DFT results

| formula | case | theory | remark | adiabatic ionization energy [eV] |
|---|---|---|---|---|
| gaseous Ni(CO)3(OH2) | name: aquatricarbonylnickel | B2GP-PLYP-D3(BJ)//ωB97X-D3(BJ) | not checked against measurements; the double hybrid and the other functionals disagree | 8.97 |